Simulation summary

Q: What does r²SCAN give for the Σ43 (335)[1-10] symmetric tilt grain boundary in fcc Rh (remark: a lower structure may exist; may depend on the cell's size)?
A: The radius of the largest interstitial hole, to the nearest nucleus is 2.10 Å.

Task: estimate the r²SCAN result for the Σ29 (520)[001] symmetric tilt grain boundary in CsCl-type RhAl.
Answer: radius of the largest interstitial hole, to the nearest nucleus 2.22 Å

Task: estimate the r²SCAN result for the Σ97 (5 5 12)[1-10] symmetric tilt grain boundary in bcc Ta (remark: may depend on the cell's size).
Answer: radius of the largest interstitial hole, to the nearest nucleus 2.15 Å

Task: estimate the r²SCAN result for the Σ5 (430)/(100)[001] asymmetric tilt grain boundary in bcc Mo.
Answer: radius of the largest interstitial hole, to the nearest nucleus 2.14 Å

Q: What does r²SCAN give for the Σ27 (552)[1-10] symmetric tilt grain boundary in CsCl-type NiAl?
A: The radius of the largest interstitial hole, to the nearest nucleus is 2.13 Å.

Task: estimate the r²SCAN result for the (3 3 10)[1-10] symmetric tilt grain boundary in C11b WSi2.
Answer: radius of the largest interstitial hole, to the nearest nucleus 2.15 Å

Task: estimate the r²SCAN result for the (334) symmetric tilt boundary between bcc Nb grains with a Σ17 misorientation about [1-10].
Answer: radius of the largest interstitial hole, to the nearest nucleus 2.11 Å

Q: What does r²SCAN give for a Σ9 [1-10] (771)//(-5-57) asymmetrical tilt boundary in FCC Ag (remark: a lower structure may exist)?
A: The radius of the largest interstitial hole, to the nearest nucleus is 2.25 Å.

Q: What does r²SCAN give for the Σ55 (9-52)[11-2] symmetric tilt grain boundary in fcc Al?
A: The radius of the largest interstitial hole, to the nearest nucleus is 2.29 Å.

Q: What does r²SCAN give for the Σ13 (320)[001] symmetric tilt grain boundary in bcc W?
A: The radius of the largest interstitial hole, to the nearest nucleus is 2.07 Å.

Q: What does r²SCAN give for the Σ13 (0001) twist grain boundary in hcp Ru?
A: The radius of the largest interstitial hole, to the nearest nucleus is 1.93 Å.

Q: What does r²SCAN give for the Σ5 (310)[001] symmetric tilt grain boundary in CsCl-type IrAl?
A: The radius of the largest interstitial hole, to the nearest nucleus is 2.25 Å.

Q: What does r²SCAN give for the twin boundary on (30-35) in WC-type TaN (remark: a lower structure may exist)?
A: The radius of the largest interstitial hole, to the nearest nucleus is 2.17 Å.

Task: estimate the r²SCAN result for a Σ = 21 (541) symmetrical tilt boundary about [-111] in f.c.c. copper.
Answer: radius of the largest interstitial hole, to the nearest nucleus 1.99 Å

Q: What does r²SCAN give for the Σ99 (557)[1-10] symmetric tilt grain boundary in rock-salt TiN?
A: The radius of the largest interstitial hole, to the nearest nucleus is 1.96 Å.

Task: estimate the r²SCAN result for the Σ3 (112)[1-10] symmetric tilt grain boundary in fluorite CoSi2 (remark: may include another fault beside the boundary; a lower structure may exist).
Answer: radius of the largest interstitial hole, to the nearest nucleus 2.33 Å

Task: estimate the r²SCAN result for the symmetrical tilt grain boundary (10-12)[1-210] in hcp titanium (remark: r2SCAN puts another bulk phase lower).
Answer: radius of the largest interstitial hole, to the nearest nucleus 2.04 Å